Calculated properties

DFT (PBEsol) run on trigonal AlAgCu₂ (space group No. 164) finished: volume = 13.7 Å³/atom
optB88-vdW run on Hf2Mo2Se5Te3 (space group P3m1) finished: density of states within about 0.4 eV of the Fermi level = 0.405 states/eV per atom